Computed values

HISS predicts that the Cl_O defect in a-In-Ga-Zn-O with a cation ratio of In:Ga:Zn = 10:1:1 (at an O site originally bonded to Ga at 1.86 Å, In at 2.18 Å, In at 2.24 Å, In at 2.28 Å) (remark: a learned potential made the glass; not checked against measurements; one site in one model; includes a lasting rearrangement of the glass) has a Fermi level, counted upwards from the conduction band minimum, at which the ion takes two electrons and parts into a neutral O vacancy and a distant ion (charge +1) of 0.41 eV. r²SCAN predicts that a Ga atom (bonded to 4 O; 2.91 Å from the defect) at an O vacancy with one H 3.0 Å away (charge -1; as H on metal; the missing O was bonded to 2 Ga and 2 Zn; the metals nearest to the vacant site are Ga at 1.1 Å, Ga at 1.7 Å, Zn at 2.5 Å, Ga at 3.2 Å and Zn at 3.4 Å) in amorphous gallium zinc oxide with an atomic Ga:Zn ratio of 2:1 (remark: not checked against measurements; a learned potential made the glass; metals trap two of the electrons; includes a lasting rearrangement of the glass; without the cell's charged background, about 0.2 eV higher per unit of positive charge; with the core hole its sign may differ) has an initial-state Ga 1s binding-energy shift (relative to its element's mean in the defect-free film) of 0.14 eV and an initial-state Ga 1s binding-energy shift (relative to the same atom without the defect) of -0.11 eV. G0W0@ωB97X-D3(BJ)//ωB97X-D3(BJ) gives gaseous FeCp(SiH3)(CO)2 (name: dicarbonyl(cyclopentadienyl)(silyl)iron) (remark: not checked against measurements) a binding energy of occupied level 1 (counted from the highest, with levels of like energy grouped) of 8.4 eV, a binding energy of occupied level 2 (counted from the highest, with levels of like energy grouped) of 8.4 eV, a binding energy of occupied level 3 (counted from the highest, with levels of like energy grouped) of 8.9 eV, a binding energy of occupied level 4 (counted from the highest, with levels of like energy grouped) of 9.2 eV, a binding energy of occupied level 5 (counted from the highest, with levels of like energy grouped) of 10.0 eV and a binding energy of occupied level 6 (counted from the highest, with levels of like energy grouped) of 10.0 eV. r²SCAN+rVV10 predicts that a top Mn atom (originally bonded to 5 Cl) carrying 2 SCH3 (the surface has 2 Cl fewer) on MnCl2(10-14) (1.58 nm² cell) has a Bader charge of the Mn atom of 1.32 e, a total Bader charge of the ligands of -1.13 e, an outward displacement of the Mn atom of 0.20 Å, a length of the Mn atom's shortest bond to the surface of 2.45 Å and a number of the Mn atom's remaining bonds to the surface of 2. rev-vdW-DF2//r²SCAN+rVV10 predicts that the removal of one surface atom as NO(g) on cubic TaN(100), bare before modification, with each of 10.4 N per nm² replaced by 2 O (0.77 nm² cell) (remark: not checked against measurements; a rebuilt layer, which a real surface needn't reach; an upper bound; r2SCAN+rVV10's magnetism here may be an artefact; the slab may be too thin; the starting surface has a lower form) has a removal energy (at the easiest site found, with any ligands taken from the surface) of 8.64 eV. rev-vdW-DF2 gives subsurface interstitial Cl under the W(110) surface (1.8 Cl atoms/nm², most stable site 2.15 to 4.3 Å deep) (remark: metastable, as a structure with a displaced host atom lies over 1 eV lower) a largest displacement of a host atom of 0.93 Å and a strain energy of the host lattice of 5.21 eV. PBEsol ΔSCF on r²SCAN+rVV10 geometries gives an O atom (bonded to C) of intact adsorbed CO2 on amorphous Al$_{2}$O$_{3}$ with a surface fluorine density of 7.2 nm⁻² (coverage 0.90 per nm²) (remark: its lab check passed, but had no case like this; one small patch, and a learned potential made the glass; the surface is metastable, as it has a lower form; less sure, as electrons probably drifted into a level that the hole pulls down) a core-level O 1s binding energy (from the vacuum level of the adsorbate-free surface, calibrated to one measured line) of 542.24 eV and a core-level O 1s binding-energy shift (relative to the substrate's own line) of 4.50 eV. r²SCAN+rVV10//rev-vdW-DF2 gives the reaction Ni(CH3NC(CH3)NCH2)(Me-amd)* → Ni(Me-amd)* + CH3NC(CH3)NCH2* on Ni/Si-terminated NiSi(010) (axes b < a < c) (Me-amd: N,N'-dimethylacetamidinate) (remark: this method puts whole depositions too far uphill; the surface itself rearranges) a reaction energy (each species adsorbed separately) of -1.56 eV. r²SCAN on r²SCAN+rVV10 geometries gives the reaction Si-N + HBr → Si-Br + H-N of one molecule with one Si-N bond in amorphous SiOCN with 11% H (modelled as Si40O40N18C10H14) (at the bond with the lowest transition state found) (remark: barely checked against measurements; the glass is a bond-switching model; probably about 0.2 eV too low, to judge by coupled cluster on molecules; the attacked bond doesn't fully break) an activation barrier (from the molecule's lowest state beside the bond) of 0.54 eV. CCSD(T)//ωB97X-D3(BJ) predicts that the gas-phase dissociation TiCl3(OAc) → TiCl2(OAc) + Cl (remark: not checked against measurements; some of this molecule's thresholds have a large triples correction) has a bond dissociation energy at 0 K of 3.36 eV. r²SCAN gives a pair made of Fe replacing Ga and Li replacing Ga in beta-gallium(III) oxide in C2/m (in its lowest form at each charge) (remark: not checked against measurements) a relaxation volume (charge -1, Fermi level at the valence band top) of 0.2 Å³ and a relaxation volume (charge -1, Fermi level at the conduction band bottom) of -7.1 Å³. optB88-vdW//rev-vdW-DF2 gives (CH$_{3}$)$_{3}$CNH$_{2}$(ads) → CH$_{3}$C(CH$_{2}$)(CH$_{3}$)NH$_{2}$(ads) + H(ads) on Ru(0001) with 2.9 nm⁻² of preadsorbed trimethylenemethane (1.02 nm² cell, tmm: trimethylenemethane) (remark: the same calculation in rev-vdW-DF2 missed its lab check on clean surfaces' barriers) an activation barrier from the adsorbed reactant of 1.16 eV and an energy of the transition state relative to the gas-phase reactant of 0.64 eV. r²SCAN-D4/SMD//B3LYP-D4 with no outer waters predicts that the reaction [Zr(OH)$_{4}$(H$_{2}$O)$_{2}$] + C$_{4}$H$_{6}$O$_{5}$ ⇌ [Zr(C$_{4}$H$_{4}$O$_{5}$)(OH)$_{2}$(H$_{2}$O)$_{2}$] + 2 H$_{2}$O in aqueous solution (ligand, in any protonation state: L-malate) (remark: not checked against measurements, and ωB97M-V/SMD's mean absolute error on binding constants is 9.3 log units) has a log10 of the equilibrium constant at 25 °C of 9.6. r²SCAN gives substitutional Zr on the Ti site in amorphous Ru$_{50}$Ti$_{50}$ (mean over sites) (remark: a learned potential made the glass) a Bader charge of Zr of 1.35 e, a Bader volume of Zr of 13.2 Å³, a magnetic moment of Zr of 0 μB and a distance from Zr to its nearest atom of 2.57 Å. DD-PBE0 on HSE06 geometries gives a pair made of Hf replacing Zr and N replacing O in monoclinic zirconium dioxide (charge 0, spin 1/2, on the O site with 3 Zr at a mean 2.09 Å, about C1 symmetry, nucleus: O with 3 Zr at 2.05 to 2.15 Å, 2.83 Å from the atom with the most spin) (remark: this charge is never the stable one; the sign means little, as η is near 1) a quadrupole coupling eQVzz/h of ¹⁷O of -0.46 MHz. r²SCAN+rVV10 predicts that monoclinic Hf$_{0.5}$Zr$_{0.5}$O$_{2}$ (P21/c) alloyed with Sc and Mo at 12.5% and 6.25% of the metal sites, respectively (stress-free, one quasi-random Hf13Zr13Sc4Mo2O64 cell) has an effective coordination number of Mo of 5.9, a mean bond length of Mo of 1.952 Å, an effective coordination number of O of 3.3 and a mean bond length of O of 2.115 Å. LAK on r²SCAN geometries predicts that an O atom (bonded to 1 Ga and 3 Zn; 3.30 Å from the defect) at an O vacancy holding one H (charge -1; as H on metal; the missing O was bonded to 1 Ga and 2 Zn; nearest metals Zn at 1.5 Å, Zn at 2.1 Å, Ga at 2.7 Å, Ga at 2.9 Å and Ga at 3.4 Å) in amorphous Ga-Zn oxide (Ga:Zn = 1:1) (remark: such values missed their lab check; a learned potential made the glass; metals trap two of the electrons) has a quadrupole coupling C_Q of ¹⁷O of -3.20 MHz. transition-state theory on r²SCAN+rVV10 gives a single Na adatom on TiN(111) with 1 ML of O occupying the sites of the next N layer (remark: this method missed its lab check on barriers; an idealized termination) a rate per path of hopping in the easiest direction (25 °C) of 1e+10 s⁻¹, a rate per path of hopping in the easiest direction (100 °C) of 3.4e+10 s⁻¹ and a rate per path of hopping in the easiest direction (250 °C) of 1.3e+11 s⁻¹. r²SCAN predicts that an O atom (bonded to 1 In and 3 Zn at 1.95 to 2.10 Å) in amorphous 2:1:2 indium-gallium-zinc oxide (defect-free, quenched sample 5) (remark: such values missed their lab check; a learned potential made the glass) has a quadrupole coupling C_Q of ¹⁷O of 2.02 MHz and a field-gradient asymmetry η of 0.44. B3LYP-D4/C-PCM gives the first transition state for cleavage of the Si–O bond in the SiO$_{2}$ cluster model SiF$_{3}$-OSiH$_{3}$ by HF$_{2}$⁻ in aqueous solution (6 further explicit waters, etchant at 1 mol/L, associative path; at this point: Si-F forms and H transfer) a Si-O distance (bond to the leaving group) of 1.599 Å, a magnitude of the imaginary frequency of 74 cm-1, a Si-F distance (forming bond) of 2.398 Å and an angle between the forming bond and the bond to the leaving group of 79 degrees. a mean-field microkinetic model on rev-vdW-DF2 (worse than guessing on published processes) predicts that thermal ALD of NiAl on Al-terminated NiAl(100) using Ni(CH$_{2}$CHCH$_{2}$)$_{2}$ followed by AlH$_{3}$(N(CH$_{3}$)$_{3}$) (doses: 10 Pa for 2 s then 100 Pa for 10 s, with 5 s purges) (remark: this model missed its lab check; growth from the precursor alone may be false; the model has no sink for the precursor's carbon, so any that stays limits growth; saturation is unsure, as dense layers rebuild the surface; by-products leave only because the model's crowding weakens their binding; the cycles deposit an excess of the co-reactant's metal, with solid C favoured; the co-reactant alone keeps depositing its own metal) has a net Al growth per cycle (200 °C) of 320000 atoms/nm² and a net Ni growth per cycle (200 °C) of 0.043 atoms/nm². LAK on r²SCAN geometries predicts that an O atom (bonded to 2 In and 2 Zn; 2.93 Å from the defect) at an O vacancy holding two H (charge 0; as two H on metals; the missing O was bonded to 1 In and 3 Zn; nearest metals In at 2.0 Å, Zn at 2.1 Å, Zn at 2.1 Å, Zn at 2.3 Å and In at 3.3 Å) in amorphous In-Zn oxide (In:Zn = 1:3) (remark: such values missed their lab check; a learned potential made the glass) has a quadrupole coupling C_Q of ¹⁷O of -2.61 MHz. r²SCAN predicts that Be on Al's site at the threading screw (c-type) dislocation in AlN in P63mc (Burgers vector [0001], line along [0001], lowest core structure found, one defect per 10.0 Å of line) has a distance from Be to its nearest atom (in the bulk, charge -1) of 1.82 Å and a Löwdin charge of Be (in the bulk, charge -1) of 1.57 e. HSE06 + transition-state theory with a kT/h prefactor gives a regular Zr-O bond near the interface of orthorhombic Hf0.5Zr0.5O2(100) on amorphous SiO2 (0.6 Å into the orthorhombic Hf0.5Zr0.5O2 from interface 1, total charge 0, reaction: Zr-O + H2O → Zr-OH + H-O) (remark: one path at one site in one model; a route with other bond changes is lower; not checked against measurements) a log10 of the zero-point-corrected reverse rate per second (at 125 °C) of 5.5 and a log10 of the zero-point-corrected reverse rate per second (at 400 °C) of 8.8.